Calculated properties

Calculations on SiN:H (amorphous, H content 20 at.%, model Si44N62H26) (5 cells, 132 atoms per cell) with r²SCAN+rVV10 (remark: the glass is a bond-switching model) yield a density of 2.52 g/cm³.

With DFT-HSE06, we obtain for As incorporated on the O sublattice (As_{O}) in alpha-quartz GeO2 [P3121] (using elemental reference phases for the atomic chemical potentials) (remark: not checked against measurements) a formation energy with Fermi level in mid gap of 4.82 eV, a most stable charge with Fermi level in mid gap of 1 e, a formation energy with Fermi level at valence band top (charge +4) of -4.24 eV, a formation energy with Fermi level at valence band top (charge +3) of -2.84 eV, a formation energy with Fermi level at valence band top (charge +1) of 1.90 eV and a formation energy with Fermi level at valence band top (charge 0) of 5.01 eV.

With DFT-r2SCAN, we obtain for an interstitial Si atom (Si_{i}) in cubic CaF2 (remark: this charge state isn't settled) a distance from the Si atom to its nearest neighbour, Ca (charge -3) of 2.61 Å.

Calculations on the reaction O2* → 2 O* on Al-terminated RuAl(100) precovered with 16.7 O per nm² (slab cell with a surface area of 1.07 nm²) with harmonic transition-state theory on optB88-vdW//rev-vdW-DF2 (remark: the same calculation in rev-vdW-DF2 missed its lab check on clean surfaces' barriers; the surface itself rearranges; the layer rearranges into a lower form than its reference; it may split as it lands; the layer has a lower arrangement that the search missed; the barrier may be too high, as the path starts above the reactants' lowest state; counts from the reactant's rearranged layer; the top may be too high, as its layer is in a higher form than the reactant's; no saddle was found on the path) yield a log10 of the forward rate constant in s⁻¹ (200 °C) of 10.6, a log10 of the forward rate constant in s⁻¹ (300 °C) of 11.1 and a log10 of the forward rate constant in s⁻¹ (400 °C) of 11.5.

With DFT-r2SCAN, we obtain for Fe replacing Si at the 90° Lomer dislocation in Si [Fd-3m] (Burgers vector 1/2⟨110⟩, line along ⟨110⟩, glide plane (001), core structure: 5/7 ring, one defect per 15.4 Å of line) (remark: not checked against measurements; the crystal between the cell's cores is strongly sheared) a transition level above the bulk valence band (0/-1, at the core) of 0.40 eV, a transition level above the bulk valence band (+1/0, in the bulk) of 0.07 eV and a transition level above the bulk valence band (0/-1, in the bulk) of 0.34 eV.

Calculations on Ti-substituted HfO2 (monoclinic, P21/c) with a Ti cation fraction of 37.5% (no applied stress, one SQS realization with cell contents Hf20Ti12O64) with r²SCAN+rVV10 (remark: not checked against measurements) yield a shortest edge of the pseudocubic cell of 4.984 Å, a middle edge of the pseudocubic cell of 5.066 Å and a longest edge of the pseudocubic cell of 5.202 Å.

Calculations on a C dangling bond (backed by three Si) with added H near the interface of nitrided SiO2 on the polar faces of 4H-SiC (1.0 Å into the 4H-SiC from interface 2, the C face, (000-1), of 4H-SiC against nitrided SiO2) with DFT-r2SCAN (remark: one site in one model; shallow levels aren't counted; a lower structure may be missing) yield a stable charge across the gap of 4H-SiC of 0.00 e.

With DLPNO-CCSD(T)/CBS//B3LYP-D4 plus ωB97M-V/SMD solvation, we obtain for the aqueous cleavage of the Si-N bond of Si(NH2)2-NH in the ring Si(NH2)2NH(SiH2NH) (a cluster model of silicon nitride) by water (3 further explicit waters, in pure water, a second alternative to the lowest path found, associative path) (remark: this method missed its lab check; ωB97M-V's Si-N barriers are far below those from measured etch rates) a Gibbs energy barrier at 25 °C (largest rise from the reactants or any minimum reached first) of 81.8 kJ/mol.